Within r²SCAN with semicore states, an O atom (bonded to 3 In and 1 Ga at 1.98 to 2.25 Å) in amorphous In-Ga oxide (In:Ga = 1:2) (defect-free, quenched sample 3) (remark: such values missed their lab check; a learned potential made the glass) is found to have a quadrupole coupling C_Q of ¹⁷O of -2.29 MHz.